First-principles data

Crystal, Symmetry, Case, Functional, Result
Ga3AlN4, #115, -, PET-OMAD-S (machine-learned potential), lowest optical phonon at the zone centre (negative if imaginary) 144.2 cm⁻¹
Li3NbO8, #121, -, GGA-PBEsol, formation energy -1.47 eV per atom
RbAu3S2, C2/m, -, HSE06@PBE, calculated band gap 2.19 eV
TaNbCN, #6, "biaxial ε_∥ = +1%, (001) plane", r²SCAN, calculated band gap 0.00 eV